Computed values

r2SCAN gives interstitial H in a-InGaZnO₄ at a reduced density of 5.24 g/cm³ (charge -1, hydroxyl configuration, O coordinated to Ga at 1.85 Å and Zn at 2.04 Å, second-nearest O to H at 1.81 Å) (remark: a learned potential made the glass; this method's wavenumbers just missed their lab check) a harmonic O-H stretch wavenumber of 3358 cm-1, a O-H bond length of 0.984 Å and a Bader charge of H of 0.62 e.